DFT-r2SCAN run on Zr27O11 (P321) finished: B0 = 148 GPa